First-principles data

We ran DFT (PBEsol) on a neutral O vacancy defect (site 2 of 3) in ordered Sn₀.₇₅Ge₀.₂₅O₂ [No. 65] (calculated in a cell of 24 atoms) and found that its computed widest gap near the Fermi level is 1.630 eV and its computed gap between filled and empty levels is 1.630 eV.